First-principles data

tetragonal Ga₂SiTe (space group I4̄2d, tetragonal) by the study of doping limits (r2SCAN, against HSE06's band edges) -> n-type doping limit below the CBM 0.49 eV, Fermi-level limit for hole doping, measured upward from the top of the valence band 0.07 eV, larger of the n-type and p-type doping limits 0.49 eV
monoclinic KSi₂P₃ (space group C2/c, monoclinic), gallium dopant on a silicon site (Ga_Si) by the study of a defect (r2SCAN, against HSE06's band edges) -> defect formation energy (DFE) with EF at the center of the band gap, under defect-favoring growth conditions 0.49 eV